{"formula": "CO on Al-terminated theta-CuAl2(001)", "case": "supercell area of 1.46 nm²", "xc": "rev-vdW-DF2", "remark": "the surface itself rearranges; at best metastable in rev-vdW-DF2", "work function at a coverage of 11.6 per nm² [eV]": 4.14}
{"formula": "a-InGaZnO (In:Ga:Zn = 4:2:3)", "case": "O atom (bonded to 2 In and 1 Zn at 1.89 to 2.10 Å), defect-free, melt-quenched sample 1", "xc": "HSE06 on r2SCAN geometries", "remark": "such values missed their lab check; a learned potential made the glass", "nuclear quadrupole coupling constant C_Q of ¹⁷O [MHz]": 6.34}
{"formula": "transition state of the gas-phase reaction Al(CH3CH(CH3)O)(CH3)2 + cyclo[CH2SiH2CH2SiH2] → Al(CH2SiH2CH2SiH2OCH(CH3)2)(CH3)2", "case": "singlet path; second reactant: a molecular model of a carbosilane ring of two Si; surface modeled: a low-k organosilicate", "xc": "ωB97X-D3(BJ)", "remark": "another of the model's groups binds in the highest saddle, which may lie too low", "length of the forming Si–O bond [angstrom]": 1.89, "Mayer bond order of the forming Si-O bond": 0.55}
{"formula": "the reaction 2 Ru(dmbd)(CO)3(g) + 3 SiH3N(CH3)2(g) → Ru2Si3(s) + 3 CH3NCH2(g) + 6 C2H2(g) + 6 CO(g) + 10 H2(g)", "case": "dmbd: 2,3-dimethylbutadiene", "xc": "optB88-vdW//rev-vdW-DF2", "remark": "this method missed its lab check, putting depositions too far uphill", "electronic reaction energy ΔEr [eV]": 21.94, "free energy of reaction, ΔGr, at 200 °C and a partial pressure of 1 bar for each gas [eV]": 6.38, "free energy of reaction, ΔGr, at 300 °C and a partial pressure of 1 bar for each gas [eV]": 3.64, "free energy of reaction, ΔGr, at 400 °C and a partial pressure of 1 bar for each gas [eV]": 0.89}
{"formula": "zinc blende GaP", "sg": "F-43m", "case": "Sb on the P site, chemical potentials referenced to the elemental phases", "xc": "r2SCAN with HSE06 band edges", "remark": "not checked against measurements", "midgap formation energy [eV]": 1.17, "defect charge state q (EF at midgap) [e]": 0.00}
{"formula": "CH3I/CoSi2(110) with mixed Co/Si termination", "xc": "detailed balance with unit sticking on optB88-vdW//rev-vdW-DF2", "remark": "the same calculation in rev-vdW-DF2 missed its lab check on binding energies", "log10(k_des/s⁻¹) at 200 °C": 6.7, "log10(k_des/s⁻¹) at 300 °C": 8.1, "log10(k_des/s⁻¹) at 400 °C": 9.0}
{"formula": "Ti(N(CH3)2)(NH3)Cp adsorbed on N/Ti-terminated TiN(100)", "xc": "r2SCAN+rVV10//rev-vdW-DF2", "remark": "the same calculation in rev-vdW-DF2 missed its lab check", "energy of formation from Ti(s), CH4(g), NH3(g) and H2(g) [eV]": 4.93}
{"formula": "CCHCHC* → 2 CHC* on Ru(10-15)", "xc": "harmonic transition-state theory on RPBE//rev-vdW-DF2", "log10 kf(200 °C) in s⁻¹": 4.5, "log10 kf(300 °C) in s⁻¹": 6.0, "log10 kf(400 °C) in s⁻¹": 7.1, "300 °C reverse rate constant per site at unit coverages, log10(k/s⁻¹)": -0.1}